DFT results

r2SCAN ΔSCF gives a Ti atom (bonded to 5 N at 1.96 to 2.13 Å and 1 O at 2.24 Å; bonded to the added O; 2.0 Å into the electrode from the electrode's outer plane) at O on N's site (4.3 Å into the electrode from the electrode's outer plane) in a stack of amorphous HfO2 sandwiched between TiN(001) electrodes with 5.2 additional O atoms/nm² (remark: atoms' shifts narrowly missed their lab check; one small model of the interface; the stack has a lower, rebuilt form) a ΔBE (Ti 2p, same atom, with defect minus without) of 0.16 eV.
r2SCAN ΔSCF predicts that Mg at the Ti position in anatase TiO2 (charge -2, atom: Ti with 6 O at 1.87 to 2.04 Å, 3.0 Å from the defect) (remark: such values missed their lab check, which had only other elements) has a Ti 2p BE shift vs. pristine crystal of -0.29 eV, an initial-state contribution to the Ti 2p core-level shift relative to the perfect crystal of -0.35 eV and a final-state contribution to the Ti 2p core-level shift relative to the perfect crystal of 0.06 eV.